Relaxed structures from a DFT study of these cases:
- RuO4 adsorbed on a full inhibitor layer of butanoic acid (bound by nPrCOOH → C4H7O2* + ½ H2; 6.3 per nm²) on bare Ru(0001)
- the reaction [C4H6O2]H* + RuO4 → [C4H6O2]ORuO2(OH)* at a full inhibitor layer of butanoic acid (bound by nPrCOOH → C4H7O2* + ½ H2; 6.3 per nm²) on bare Ru(0001)
- the reaction RuO4 → RuO3* + O* at a full inhibitor layer of butanoic acid (bound by nPrCOOH → C4H7O2* + ½ H2; 6.3 per nm²) on bare Ru(0001)
- the reaction RuO4 → RuO4* (between the inhibitors) at a full inhibitor layer of butanoic acid (bound by nPrCOOH → C4H7O2* + ½ H2; 6.3 per nm²) on bare Ru(0001)
- RuO4 adsorbed on a full inhibitor layer of butanoic acid (bound by nPrCOOH → C4H7O2* + ½ H2; 6.3 per nm²), less one molecule per cell, on bare Ru(0001)
- the reaction RuO4 → RuO3* + O* at a full inhibitor layer of butanoic acid (bound by nPrCOOH → C4H7O2* + ½ H2; 6.3 per nm²), less one molecule per cell, on bare Ru(0001)
- the reaction RuO4 → RuO4* (between the inhibitors) at a full inhibitor layer of butanoic acid (bound by nPrCOOH → C4H7O2* + ½ H2; 6.3 per nm²), less one molecule per cell, on bare Ru(0001)
- the reaction [C4H6O2]H* + RuO4 → [C4H6O2]ORuO2(OH)* at a full inhibitor layer of butanoic acid (bound by nPrCOOH → C4H7O2* + ½ H2; 6.3 per nm²), less one molecule per cell, on bare Ru(0001)

They can include metastable forms and reference structures, such as a clean host or a free molecule. Learned potentials proposed many of the starting structures, and made any amorphous part.

A slab (C36H63O22Ru101, net moment 0.5 μB), relaxed in r2SCAN+rVV10 with the first 50 atoms held:
222
Lattice="13.485 0 0 -6.7425 11.6784 0 0 0 27.5" pbc="T T F"
Ru 0 1.557 6
Ru 2.697 1.557 6
Ru 5.394 1.557 6
Ru 8.091 1.557 6
Ru 10.788 1.557 6
Ru -1.349 3.893 6
Ru 1.348 3.893 6
Ru 4.045 3.893 6
Ru 6.742 3.893 6
Ru 9.439 3.893 6
Ru -2.697 6.229 6
Ru 0 6.229 6
Ru 2.697 6.229 6
Ru 5.394 6.229 6
Ru 8.091 6.229 6
Ru -4.046 8.564 6
Ru -1.349 8.564 6
Ru 1.348 8.564 6
Ru 4.045 8.564 6
Ru 6.742 8.564 6
Ru -5.394 10.9 6
Ru -2.697 10.9 6
Ru 0 10.9 6
Ru 2.697 10.9 6
Ru 5.394 10.9 6
Ru 1.348 0.779 8.126
Ru 4.045 0.779 8.126
Ru 6.742 0.779 8.126
Ru 9.439 0.779 8.126
Ru 12.136 0.779 8.126
Ru 0 3.114 8.126
Ru 2.697 3.114 8.126
Ru 5.394 3.114 8.126
Ru 8.091 3.114 8.126
Ru 10.788 3.114 8.126
Ru -1.349 5.45 8.126
Ru 1.348 5.45 8.126
Ru 4.045 5.45 8.126
Ru 6.742 5.45 8.126
Ru 9.439 5.45 8.126
Ru -2.697 7.786 8.126
Ru 0 7.786 8.126
Ru 2.697 7.786 8.126
Ru 5.394 7.786 8.126
Ru 8.091 7.786 8.126
Ru -4.046 10.121 8.126
Ru -1.349 10.121 8.126
Ru 1.348 10.121 8.126
Ru 4.045 10.121 8.126
Ru 6.742 10.121 8.126
Ru 2.695 1.559 10.248
Ru -1.344 3.881 10.248
Ru 9.436 3.89 10.247
Ru 0.008 6.233 10.249
Ru 2.697 6.237 10.248
Ru 0.001 1.558 10.252
Ru 5.398 1.555 10.253
Ru 8.089 1.556 10.257
Ru 10.788 1.556 10.253
Ru 1.35 3.889 10.257
Ru 4.043 3.895 10.251
Ru 6.743 3.893 10.25
Ru -2.697 6.23 10.251
Ru 5.4 6.227 10.255
Ru 8.086 6.231 10.258
Ru -4.043 8.568 10.254
Ru -1.347 8.559 10.268
Ru 1.349 8.563 10.261
Ru 4.046 8.569 10.262
Ru 6.748 8.564 10.253
Ru -5.398 10.898 10.26
Ru -2.696 10.896 10.254
Ru 0.007 10.9 10.257
Ru 2.701 10.906 10.252
Ru 5.394 10.9 10.255
Ru 9.443 0.75 12.335
Ru 1.357 0.757 12.3
Ru 4.042 0.776 12.258
Ru 6.73 0.793 12.312
Ru 12.128 0.785 12.335
Ru 0.026 3.132 12.304
Ru 2.723 3.095 12.296
Ru 5.365 3.136 12.282
Ru 8.068 3.104 12.3
Ru 10.775 3.145 12.318
Ru 1.359 5.431 12.293
Ru 4.041 5.449 12.256
Ru 9.432 5.436 12.255
Ru -1.353 5.473 12.265
Ru 6.759 5.457 12.312
Ru -2.7 7.75 12.315
Ru 0.025 7.801 12.308
Ru 2.724 7.774 12.298
Ru 5.374 7.796 12.292
Ru 8.086 7.766 12.291
Ru -4.017 10.11 12.292
Ru -1.375 10.135 12.296
Ru 1.347 10.104 12.303
Ru 4.044 10.133 12.276
Ru 6.759 10.133 12.315
O 1.315 0.576 14.346
O 9.475 0.557 14.273
O 12.126 0.796 14.274
O 5.166 3.32 14.346
O 10.705 3.352 14.259
O 1.314 5.238 14.341
O -1.46 5.604 14.302
O 8.007 7.582 14.33
O -3.82 10.059 14.348
O 6.733 1.025 14.384
O 7.951 2.916 14.35
O 2.955 2.963 14.381
O 0.131 3.328 14.36
O 6.91 5.626 14.4
O -2.747 7.425 14.431
O 2.946 7.672 14.376
O 5.178 7.876 14.367
O 0.122 7.992 14.363
O 1.243 9.937 14.358
O -1.589 10.236 14.369
O 6.895 10.328 14.374
C 7.351 1.975 14.948
C 4.063 3.178 14.947
C 0.676 4.315 14.929
C -2.242 6.378 14.923
C 7.415 6.653 14.943
C 0.642 8.991 14.939
C -2.714 10.157 14.942
C -6.076 11.34 14.937
Ru 10.715 1.698 15.01
C 4.056 7.853 14.951
H 4.841 10.131 15.922
H 3.106 10.095 15.977
H 9.837 5.423 16.093
H 3.114 0.589 16.215
H 4.943 5.309 16.156
H 4.854 0.599 16.346
H -0.168 1.794 16.34
C -2.666 5.877 16.281
C 7.431 1.975 16.449
C 4.088 3.374 16.432
C 0.586 4.406 16.43
H 3.209 5.331 16.377
C 7.342 6.785 16.443
C 4.039 8.204 16.405
H 6.666 8.806 16.421
C 0.549 9.037 16.439
C -2.756 10.323 16.431
C -6.222 11.465 16.433
H -2.018 5.04 16.537
H -0.155 6.401 16.497
H 8.375 8.641 16.507
C 3.997 9.735 16.495
H 1.561 6.3 16.565
H -0.146 11.047 16.56
H 8.256 1.304 16.711
H 1.513 1.658 16.748
O 10.694 1.705 16.722
H 8.635 3.717 16.742
H -0.328 3.9 16.749
H 6.915 4.036 16.738
C 4.129 4.87 16.741
H -0.368 8.515 16.718
H 6.335 10.974 16.723
C 3.951 0.139 16.755
H 6.53 1.507 16.85
H 4.977 2.895 16.841
H 1.409 3.814 16.84
H 6.417 6.321 16.788
H 1.363 8.423 16.833
H -3.651 9.839 16.818
H 1.557 10.888 16.831
C 0.533 1.216 16.939
H 3.209 2.911 16.879
C 0.654 5.829 16.947
H 8.143 6.178 16.872
H 3.168 7.761 16.888
H 4.934 7.825 16.894
C 7.45 8.226 16.907
H -1.888 9.854 16.887
H -5.417 10.884 16.895
C 7.673 3.331 17.088
C 0.597 10.421 17.053
H -3.458 7.658 17.194
C -2.755 6.861 17.436
H -1.784 7.339 17.588
C 4.033 10.216 17.936
H 3.916 11.3 17.986
C 4.322 5.12 18.229
C 3.831 0.382 18.251
C 0.168 1.312 18.412
C 7.383 8.361 18.42
H 4.978 9.951 18.417
H 3.709 1.441 18.486
C 0.598 5.906 18.463
H 4.226 6.177 18.482
H 3.231 9.758 18.519
H 12.628 0.975 18.575
C 7.667 3.212 18.605
H 5.308 4.782 18.556
H 9.313 5.732 18.636
C 0.374 10.369 18.557
C -3.167 6.149 18.719
H 7.421 9.408 18.728
H -3.778 11.533 18.659
H 4.714 0.023 18.781
H 0.235 2.343 18.769
H 3.579 4.572 18.815
H 0.61 6.942 18.812
H 6.455 7.937 18.816
H -0.598 9.933 18.803
H 8.491 2.578 18.943
H -2.496 5.315 18.936
H -0.309 5.437 18.852
H 1.449 5.393 18.918
H 8.209 7.84 18.907
H 0.829 0.704 19.036
H 6.734 2.764 18.962
H 1.133 9.755 19.048
H 0.419 11.366 19.003
H 7.772 4.183 19.093
H -3.153 6.824 19.576

A slab (C36H63O22Ru101), relaxed in r2SCAN+rVV10 with the first 50 atoms held:
222
Lattice="13.485 0 0 -6.7425 11.6784 0 0 0 27.5" pbc="T T F"
Ru 0 1.557 6
Ru 2.697 1.557 6
Ru 5.394 1.557 6
Ru 8.091 1.557 6
Ru 10.788 1.557 6
Ru -1.349 3.893 6
Ru 1.348 3.893 6
Ru 4.045 3.893 6
Ru 6.742 3.893 6
Ru 9.439 3.893 6
Ru -2.697 6.229 6
Ru 0 6.229 6
Ru 2.697 6.229 6
Ru 5.394 6.229 6
Ru 8.091 6.229 6
Ru -4.046 8.564 6
Ru -1.349 8.564 6
Ru 1.348 8.564 6
Ru 4.045 8.564 6
Ru 6.742 8.564 6
Ru -5.394 10.9 6
Ru -2.697 10.9 6
Ru 0 10.9 6
Ru 2.697 10.9 6
Ru 5.394 10.9 6
Ru 1.348 0.779 8.126
Ru 4.045 0.779 8.126
Ru 6.742 0.779 8.126
Ru 9.439 0.779 8.126
Ru 12.136 0.779 8.126
Ru 0 3.114 8.126
Ru 2.697 3.114 8.126
Ru 5.394 3.114 8.126
Ru 8.091 3.114 8.126
Ru 10.788 3.114 8.126
Ru -1.349 5.45 8.126
Ru 1.348 5.45 8.126
Ru 4.045 5.45 8.126
Ru 6.742 5.45 8.126
Ru 9.439 5.45 8.126
Ru -2.697 7.786 8.126
Ru 0 7.786 8.126
Ru 2.697 7.786 8.126
Ru 5.394 7.786 8.126
Ru 8.091 7.786 8.126
Ru -4.046 10.121 8.126
Ru -1.349 10.121 8.126
Ru 1.348 10.121 8.126
Ru 4.045 10.121 8.126
Ru 6.742 10.121 8.126
Ru 2.694 1.558 10.248
Ru 9.439 3.901 10.239
Ru -2.691 6.242 10.237
Ru 0.017 6.23 10.242
Ru 2.695 6.23 10.249
Ru 5.388 6.23 10.245
Ru 8.079 6.237 10.242
Ru -4.043 8.565 10.249
Ru 6.747 8.562 10.25
Ru -0.001 1.55 10.253
Ru 5.404 1.558 10.256
Ru 8.097 1.57 10.3
Ru 10.779 1.573 10.263
Ru -1.346 3.88 10.252
Ru 1.35 3.887 10.255
Ru 4.045 3.89 10.254
Ru 6.753 3.887 10.273
Ru -1.345 8.559 10.264
Ru 1.348 8.564 10.261
Ru 4.046 8.567 10.255
Ru -5.396 10.893 10.255
Ru -2.693 10.895 10.252
Ru 0.012 10.906 10.262
Ru 2.696 10.904 10.252
Ru 5.393 10.903 10.256
Ru 1.359 0.743 12.298
Ru 4.039 0.769 12.256
Ru 6.725 0.784 12.333
Ru 12.154 0.763 12.329
Ru 0.012 3.123 12.306
Ru 2.716 3.091 12.294
Ru 5.366 3.131 12.296
Ru 1.354 5.421 12.298
Ru 4.042 5.443 12.255
Ru -1.338 5.465 12.262
Ru 6.714 5.475 12.306
Ru 9.443 5.551 12.253
Ru -2.695 7.74 12.316
Ru 0.021 7.789 12.3
Ru 2.722 7.767 12.295
Ru 5.371 7.796 12.289
Ru 8.089 7.751 12.293
Ru -4.015 10.105 12.287
Ru -1.373 10.126 12.293
Ru 1.344 10.09 12.31
Ru 4.047 10.117 12.268
Ru 6.763 10.124 12.308
Ru 9.406 0.698 12.356
Ru 8.02 3.09 12.418
Ru 10.867 3.107 12.365
O 9.502 4.065 13.416
O 1.339 0.545 14.346
O 9.429 0.535 14.308
O 12.186 0.7 14.286
O -1.559 5.508 14.305
O 8.004 7.552 14.338
O 0.112 7.943 14.347
O -3.822 10.04 14.342
O 6.63 0.879 14.443
O 7.756 2.809 14.444
O 2.911 2.951 14.377
O 0.126 3.299 14.358
O 5.122 3.294 14.356
O 1.27 5.232 14.352
O 6.845 5.63 14.391
O -2.717 7.418 14.436
O 2.942 7.655 14.378
O 5.169 7.902 14.364
O 1.223 9.893 14.366
O -1.59 10.182 14.365
O 6.932 10.288 14.365
Ru 10.754 1.742 14.614
C 4.016 3.16 14.949
C 0.648 4.294 14.933
C -2.273 6.345 14.931
C 7.382 6.636 14.942
C 4.046 7.886 14.946
C 0.623 8.94 14.933
C -2.716 10.126 14.937
C -6.044 11.3 14.933
C 7.216 1.835 15.025
H 3.122 10.194 15.798
H 4.86 10.196 15.751
O 10.786 2.891 15.856
H 4.926 5.28 16.131
H 9.814 5.418 16.126
H 3.093 0.569 16.26
H 4.837 0.58 16.274
H 3.191 5.339 16.327
C -2.694 5.889 16.305
C 4.006 9.861 16.347
H -0.326 1.684 16.397
C 4.035 3.367 16.433
C 0.538 4.366 16.432
C 7.296 6.764 16.442
C 4.023 8.324 16.378
H 6.672 8.794 16.38
C 0.51 8.958 16.431
C -2.757 10.303 16.424
C -6.19 11.419 16.429
C 7.358 1.846 16.526
H -0.172 6.369 16.516
H 8.37 8.6 16.539
H 1.394 1.692 16.621
H -2.05 5.058 16.581
H 1.542 6.239 16.641
H -0.159 10.968 16.638
C 3.964 0.12 16.743
H 8.211 1.194 16.744
H -0.391 3.865 16.716
C 4.097 4.869 16.715
H -0.428 8.461 16.681
H 6.407 10.868 16.725
H 4.919 2.883 16.85
H 8.559 3.598 16.76
H 1.346 3.757 16.846
H 6.84 3.918 16.776
H 6.356 6.321 16.772
H 1.294 8.304 16.82
H -3.654 9.826 16.816
H 1.549 10.781 16.84
C 0.482 1.174 16.922
H 3.15 2.92 16.885
H 8.08 6.138 16.878
H 3.142 7.928 16.883
H 4.91 7.966 16.897
C 7.422 8.204 16.904
H -1.893 9.83 16.883
H -5.344 10.899 16.889
H 6.491 1.364 16.983
C 0.614 5.776 16.978
C 7.604 3.221 17.131
C 0.594 10.32 17.083
H -3.482 7.695 17.177
C -2.791 6.895 17.438
H -1.817 7.364 17.601
C 4.045 10.474 17.736
H 4.003 11.566 17.679
C 3.946 0.363 18.244
C 4.275 5.149 18.199
H 3.202 10.139 18.344
H 4.96 10.202 18.268
C 0.273 1.267 18.426
H 4.214 6.216 18.422
C 7.296 8.356 18.411
H 3.812 1.419 18.488
C 0.508 5.819 18.493
H 5.244 4.786 18.55
H 9.249 5.794 18.633
C 0.421 10.219 18.592
H 4.876 0.028 18.708
H 12.803 0.825 18.719
C 7.613 3.143 18.651
C -3.229 6.206 18.726
H 7.363 9.405 18.711
H -3.614 11.489 18.716
H 0.268 2.308 18.759
H 3.504 4.644 18.787
H -0.423 5.366 18.838
H 6.335 7.974 18.771
H 0.536 6.845 18.869
H 8.079 7.809 18.938
H -0.553 9.794 18.854
H 1.06 0.746 18.979
H 8.421 2.494 19.002
H 6.673 2.733 19.035
H 1.329 5.271 18.964
H -2.568 5.372 18.969
H 1.18 9.567 19.033
H 7.755 4.124 19.109
H 0.502 11.196 19.074
H -3.226 6.896 19.573

A slab (C36H63O22Ru101), relaxed in r2SCAN+rVV10 with the first 50 atoms held:
222
Lattice="13.485 0 0 -6.7425 11.6784 0 0 0 27.5" pbc="T T F"
Ru 0 1.557 6
Ru 2.697 1.557 6
Ru 5.394 1.557 6
Ru 8.091 1.557 6
Ru 10.788 1.557 6
Ru -1.349 3.893 6
Ru 1.348 3.893 6
Ru 4.045 3.893 6
Ru 6.742 3.893 6
Ru 9.439 3.893 6
Ru -2.697 6.229 6
Ru 0 6.229 6
Ru 2.697 6.229 6
Ru 5.394 6.229 6
Ru 8.091 6.229 6
Ru -4.046 8.564 6
Ru -1.349 8.564 6
Ru 1.348 8.564 6
Ru 4.045 8.564 6
Ru 6.742 8.564 6
Ru -5.394 10.9 6
Ru -2.697 10.9 6
Ru 0 10.9 6
Ru 2.697 10.9 6
Ru 5.394 10.9 6
Ru 1.348 0.779 8.126
Ru 4.045 0.779 8.126
Ru 6.742 0.779 8.126
Ru 9.439 0.779 8.126
Ru 12.136 0.779 8.126
Ru 0 3.114 8.126
Ru 2.697 3.114 8.126
Ru 5.394 3.114 8.126
Ru 8.091 3.114 8.126
Ru 10.788 3.114 8.126
Ru -1.349 5.45 8.126
Ru 1.348 5.45 8.126
Ru 4.045 5.45 8.126
Ru 6.742 5.45 8.126
Ru 9.439 5.45 8.126
Ru -2.697 7.786 8.126
Ru 0 7.786 8.126
Ru 2.697 7.786 8.126
Ru 5.394 7.786 8.126
Ru 8.091 7.786 8.126
Ru -4.046 10.121 8.126
Ru -1.349 10.121 8.126
Ru 1.348 10.121 8.126
Ru 4.045 10.121 8.126
Ru 6.742 10.121 8.126
Ru 0.002 1.553 10.237
Ru 8.085 1.555 10.249
Ru 9.438 3.897 10.247
Ru 4.042 8.567 10.245
Ru 2.696 1.561 10.25
Ru 5.403 1.553 10.261
Ru 10.787 1.556 10.251
Ru -1.345 3.889 10.254
Ru 1.348 3.889 10.257
Ru 4.048 3.891 10.256
Ru 6.748 3.893 10.256
Ru -2.698 6.229 10.254
Ru 0.008 6.229 10.258
Ru 2.692 6.23 10.255
Ru 5.4 6.228 10.257
Ru 8.087 6.226 10.263
Ru -4.049 8.567 10.253
Ru -1.34 8.565 10.263
Ru 1.346 8.566 10.272
Ru 6.747 8.567 10.262
Ru -5.4 10.894 10.26
Ru -2.697 10.899 10.259
Ru 0.008 10.898 10.27
Ru 2.694 10.899 10.26
Ru 5.397 10.893 10.257
Ru 1.341 0.767 12.291
Ru 4.044 0.777 12.264
Ru 6.769 0.791 12.326
Ru 9.483 0.772 12.27
Ru 12.082 0.785 12.266
Ru -0.008 3.106 12.298
Ru 2.728 3.1 12.298
Ru 5.382 3.124 12.301
Ru 8.112 3.091 12.295
Ru 10.792 3.073 12.267
Ru 1.345 5.422 12.309
Ru 4.044 5.448 12.259
Ru 9.467 5.436 12.297
Ru -1.374 5.46 12.288
Ru 6.753 5.467 12.316
Ru -2.7 7.785 12.264
Ru 0.004 7.799 12.318
Ru 2.723 7.772 12.303
Ru 5.361 7.811 12.295
Ru 8.09 7.771 12.305
Ru -4.033 10.113 12.297
Ru -1.385 10.141 12.31
Ru 1.355 10.109 12.339
Ru 4.038 10.163 12.279
Ru 6.732 10.152 12.322
O 1.22 0.662 14.344
O 8.2 2.862 14.345
O 0.071 3.275 14.343
O 6.999 0.962 14.403
O 2.976 3.024 14.374
O 5.202 3.276 14.383
O 1.244 5.196 14.371
O 9.686 5.341 14.375
O -1.569 5.543 14.362
O 6.852 5.68 14.378
O 2.936 7.599 14.37
O 8.011 7.609 14.359
O 5.155 7.909 14.377
O 0.055 7.999 14.38
O 1.25 9.903 14.421
O -3.87 10.07 14.365
O -1.642 10.315 14.393
O 6.683 10.49 14.4
C 7.693 1.871 14.944
C 4.073 3.293 14.947
C 0.639 4.241 14.93
C 7.406 6.667 14.947
C -6.244 11.489 14.941
C -2.685 5.469 14.953
C 4.044 7.755 14.959
C 0.622 8.96 14.981
C -2.774 10.273 14.961
H 12.369 1.707 15.761
H 11.564 0.173 16.036
H 4.901 0.78 16.161
H 3.148 0.879 16.223
H -1.897 7.635 16.175
H 3.534 4.747 16.318
H -3.632 7.582 16.3
H 3.17 9.824 16.271
C 0.196 0.104 16.384
C 12.333 0.841 16.432
C 8.016 1.724 16.406
C 3.985 3.746 16.378
C 0.59 4.204 16.432
C -2.681 5.664 16.438
C 7.353 6.712 16.448
C -2.83 10.562 16.43
H 8.696 0.867 16.468
H 6.031 4.301 16.507
C 4.019 7.863 16.454
C 0.546 8.934 16.488
H 4.899 9.814 16.514
H 6.592 8.7 16.583
C 4.016 0.394 16.682
H 9.676 3.037 16.686
H 1.33 3.458 16.741
H -0.386 3.795 16.708
H 8.131 3.84 16.708
H 1.801 5.922 16.737
H 0.103 6.252 16.727
C -2.718 7.167 16.725
H -0.076 10.968 16.686
H 0.998 0.723 16.791
H 8.197 6.122 16.82
H 6.463 6.167 16.762
H 3.137 7.348 16.835
H 1.364 8.293 16.831
H -0.365 8.403 16.761
H 8.302 8.61 16.825
C 3.971 9.344 16.842
H -3.77 10.189 16.84
H 7.111 1.41 16.93
H 3.252 3.124 16.897
H -1.78 5.23 16.869
H 9.938 5.175 16.879
H 4.902 7.395 16.881
H -2.005 10.052 16.928
H 6.884 10.859 16.962
C 8.649 2.943 17.052
C 5.29 3.813 17.141
C 0.844 5.54 17.096
C 7.367 8.102 17.064
H 1.596 10.7 17.086
C 0.6 10.275 17.192
H 5.657 2.8 17.316
C 11.933 1.312 17.834
H 10.84 1.347 17.896
H -1.229 2.346 18.023
C 4.083 0.678 18.177
C -2.625 7.442 18.218
H 0.513 2.332 18.286
H 4.688 5.528 18.328
C 3.768 9.527 18.338
H 3.953 1.736 18.402
C 5.117 4.532 18.471
H -2.837 8.485 18.459
H 5.041 0.359 18.59
C 8.62 2.86 18.572
C 0.829 5.461 18.614
H -1.63 7.199 18.602
C 7.164 8.029 18.57
H 3.577 10.569 18.595
H 3.295 0.139 18.707
H 2.923 8.93 18.689
C 0.254 10.149 18.67
H -3.344 6.83 18.769
H 6.221 7.535 18.818
H -0.782 9.835 18.817
O 12.339 0.438 18.872
H 9.116 1.959 18.943
H 7.591 2.831 18.938
H 4.651 9.217 18.896
O 1.109 2.076 19.001
H 9.114 3.719 19.033
H 6.069 4.656 18.992
H 1.595 4.777 18.986
H -0.133 5.094 18.986
H 7.962 7.453 19.045
H 7.165 9.02 19.024
H 4.442 3.984 19.133
H 1 6.442 19.064
H 0.888 9.41 19.164
H 0.391 11.098 19.194
O -5.34 10.973 19.698
Ru 0.385 0.624 19.982
O -0.117 1.163 21.494

A slab (C36H63O22Ru101), relaxed in r2SCAN+rVV10 with the first 50 atoms held:
222
Lattice="13.485 0 0 -6.7425 11.6784 0 0 0 27.5" pbc="T T F"
Ru 0 1.557 6
Ru 2.697 1.557 6
Ru 5.394 1.557 6
Ru 8.091 1.557 6
Ru 10.788 1.557 6
Ru -1.349 3.893 6
Ru 1.348 3.893 6
Ru 4.045 3.893 6
Ru 6.742 3.893 6
Ru 9.439 3.893 6
Ru -2.697 6.229 6
Ru 0 6.229 6
Ru 2.697 6.229 6
Ru 5.394 6.229 6
Ru 8.091 6.229 6
Ru -4.046 8.564 6
Ru -1.349 8.564 6
Ru 1.348 8.564 6
Ru 4.045 8.564 6
Ru 6.742 8.564 6
Ru -5.394 10.9 6
Ru -2.697 10.9 6
Ru 0 10.9 6
Ru 2.697 10.9 6
Ru 5.394 10.9 6
Ru 1.348 0.779 8.126
Ru 4.045 0.779 8.126
Ru 6.742 0.779 8.126
Ru 9.439 0.779 8.126
Ru 12.136 0.779 8.126
Ru 0 3.114 8.126
Ru 2.697 3.114 8.126
Ru 5.394 3.114 8.126
Ru 8.091 3.114 8.126
Ru 10.788 3.114 8.126
Ru -1.349 5.45 8.126
Ru 1.348 5.45 8.126
Ru 4.045 5.45 8.126
Ru 6.742 5.45 8.126
Ru 9.439 5.45 8.126
Ru -2.697 7.786 8.126
Ru 0 7.786 8.126
Ru 2.697 7.786 8.126
Ru 5.394 7.786 8.126
Ru 8.091 7.786 8.126
Ru -4.046 10.121 8.126
Ru -1.349 10.121 8.126
Ru 1.348 10.121 8.126
Ru 4.045 10.121 8.126
Ru 6.742 10.121 8.126
Ru 0.002 1.553 10.237
Ru 2.697 1.561 10.25
Ru 8.085 1.555 10.249
Ru 9.438 3.897 10.247
Ru 4.041 8.567 10.245
Ru 5.403 1.553 10.262
Ru 10.787 1.557 10.251
Ru -1.345 3.89 10.254
Ru 1.347 3.89 10.257
Ru 4.049 3.891 10.256
Ru 6.748 3.893 10.256
Ru -2.698 6.229 10.254
Ru 0.008 6.229 10.259
Ru 2.692 6.23 10.255
Ru 5.4 6.228 10.257
Ru 8.086 6.226 10.263
Ru -4.049 8.567 10.253
Ru -1.34 8.565 10.264
Ru 1.346 8.565 10.272
Ru 6.747 8.566 10.262
Ru -5.399 10.894 10.259
Ru -2.697 10.899 10.259
Ru 0.009 10.899 10.271
Ru 2.693 10.899 10.26
Ru 5.397 10.892 10.257
Ru 1.342 0.767 12.288
Ru 4.044 0.777 12.263
Ru 6.769 0.792 12.328
Ru 9.483 0.772 12.27
Ru 12.082 0.784 12.265
Ru -0.009 3.105 12.298
Ru 2.728 3.1 12.297
Ru 5.382 3.124 12.302
Ru 8.112 3.091 12.295
Ru 10.792 3.073 12.267
Ru 1.345 5.42 12.311
Ru 4.044 5.448 12.26
Ru 9.467 5.436 12.297
Ru -1.374 5.459 12.289
Ru 6.752 5.467 12.316
Ru -2.7 7.785 12.264
Ru 0.004 7.799 12.319
Ru 2.723 7.772 12.303
Ru 5.361 7.812 12.297
Ru 8.09 7.771 12.304
Ru -4.032 10.112 12.296
Ru -1.384 10.141 12.311
Ru 1.355 10.11 12.338
Ru 4.038 10.163 12.279
Ru 6.732 10.152 12.32
O 1.224 0.661 14.34
O 8.197 2.866 14.344
O 0.066 3.269 14.343
O 6.997 0.966 14.406
O 2.973 3.02 14.372
O 5.199 3.28 14.386
O 1.24 5.19 14.375
O 9.685 5.346 14.375
O -1.57 5.545 14.363
O 6.85 5.681 14.378
O 2.936 7.603 14.371
O 8.01 7.61 14.357
O 5.154 7.916 14.38
O 0.056 7.999 14.381
O 1.251 9.904 14.42
O -3.871 10.067 14.363
O -1.644 10.318 14.396
O 6.686 10.49 14.397
C 7.688 1.878 14.946
C 4.068 3.293 14.947
C 0.633 4.236 14.932
C 7.406 6.667 14.946
C -6.247 11.493 14.936
C -2.686 5.475 14.953
C 4.044 7.755 14.962
C 0.622 8.962 14.981
C -2.777 10.273 14.961
H 12.3 1.672 15.712
H 11.545 0.11 15.989
H 4.883 0.786 16.198
H 3.128 0.872 16.188
H -1.899 7.643 16.171
H 3.527 4.753 16.309
H -3.633 7.593 16.309
H 3.173 9.797 16.325
C 0.172 0.12 16.37
C 12.284 0.809 16.389
C 8.004 1.743 16.411
C 3.97 3.75 16.376
C 0.573 4.201 16.434
C -2.683 5.673 16.439
C 7.359 6.712 16.447
C -2.842 10.561 16.43
H 8.683 0.886 16.483
H 6.018 4.293 16.529
C 4.016 7.831 16.459
C 0.543 8.944 16.488
H 6.574 8.691 16.584
H 4.896 9.781 16.612
C 3.98 0.394 16.683
H 9.66 3.063 16.676
H -0.409 3.799 16.702
H 8.113 3.861 16.698
H 1.796 5.908 16.746
H 0.102 6.256 16.714
C -2.716 7.176 16.726
H -0.074 10.981 16.652
H 0.949 0.773 16.773
H 1.304 3.451 16.754
H 8.213 6.134 16.815
H 6.478 6.156 16.766
H 3.135 7.302 16.821
H 1.36 8.305 16.839
H -0.369 8.416 16.762
H 8.286 8.623 16.808
H -3.78 10.175 16.833
H 7.097 1.433 16.935
H 3.228 3.134 16.887
H -1.783 5.238 16.87
H 9.936 5.185 16.88
H 4.9 7.351 16.875
C 3.96 9.297 16.897
H -2.012 10.063 16.932
C 8.635 2.968 17.048
H 6.885 10.883 16.963
C 0.831 5.538 17.096
C 7.36 8.103 17.059
H 1.593 10.715 17.07
C 5.267 3.809 17.154
C 0.594 10.295 17.176
H 5.626 2.794 17.334
H 10.752 1.308 17.812
C 11.846 1.277 17.779
H -1.324 2.311 17.979
C 3.981 0.679 18.178
C -2.611 7.448 18.219
H 0.396 2.317 18.307
H 4.663 5.529 18.335
H 3.885 1.742 18.396
C 3.723 9.426 18.393
C 5.085 4.531 18.483
H -2.823 8.49 18.464
H 4.904 0.324 18.641
C 8.614 2.899 18.568
C 0.797 5.468 18.614
H -1.614 7.206 18.595
C 7.173 8.031 18.567
H 3.147 0.173 18.669
H 2.863 8.827 18.7
C 0.237 10.196 18.653
H 3.541 10.461 18.685
O 12.23 0.4 18.822
H -3.325 6.833 18.774
H 6.247 7.51 18.824
H -0.796 9.87 18.797
H 9.129 2.013 18.948
H 7.587 2.856 18.939
H 9.093 3.773 19.017
H 6.031 4.647 19.014
H 1.533 4.756 18.997
H -0.182 5.142 18.978
H 7.99 7.479 19.037
H 7.149 9.022 19.019
H 4.589 9.082 18.959
O 0.957 2.08 19.056
H 4.398 3.987 19.137
H 1.003 6.444 19.06
H 0.876 9.479 19.17
H 0.354 11.159 19.155
O -5.458 10.984 19.753
Ru 0.222 0.608 19.996
O -0.357 1.122 21.488
